Calculated properties

r2SCAN+rVV10 predicts that K3Ni4O8 [R-3m, rhombohedral] has an E_f of -1.30 eV per atom.
r2SCAN predicts that Cr2NiS4 [C2/m, monoclinic] has a calculated density of 4.23 g/cm3.